scission of a ring bond in cyclo[C(CHC)CCHCHCCH(O)]*, yielding CCHCHCC(CHC)CHO*, on Ru(10-15)
functional: harmonic transition-state theory on RPBE//rev-vdW-DF2
log10 of the forward rate constant in s⁻¹ (200 °C): 5.8
log10 of the forward rate constant in s⁻¹ (300 °C): 7.1
log10 of the forward rate constant in s⁻¹ (400 °C): 8.1
log10 of the backward rate constant in s⁻¹ (300 °C): -1.3

InGaZnO4 [P2/m], Mg on Zn's site next to interstitial O, Ga and Zn ordered in rows, charge +1, spin 1/2, about Cs symmetry
functional: DD-PBE0 on HSE06 geometries
net spin on all the Ga atoms: 0.00 electrons
net spin on all the In atoms: -0.01 electrons
net spin on all the Mg atoms: 0.00 electrons
net spin on all the O atoms: 1.01 electrons
net spin on all the Zn atoms: 0.00 electrons